{"formula": "PuRh2Si2", "sg": "I4/mmm", "case": "Ga_Si center, substituted fraction x = 1/10", "xc": "GAM", "remark": "not the ground state", "DOS near E_F (about ±0.4 eV) [states/eV per atom]": 1.474, "DOS spin polarization near E_F [%]": 71.19, "net spin magnetic moment per cell [μ_B]": 29.17, "largest single-site spin moment (m_max) [μ_B]": 5.334}
{"formula": "Ca6MoO8", "sg": "Fm-3m", "case": "neutral O vacancy (6-fold site), 30-atom cell", "xc": "DFT-PBEsol", "DOS near E_F (about ±0.4 eV) [states/eV per atom]": 0.304, "DOS spin polarization near E_F [%]": 87.14, "net spin magnetic moment per cell [μ_B]": 4, "largest single-site spin moment (m_max) [μ_B]": 1.234}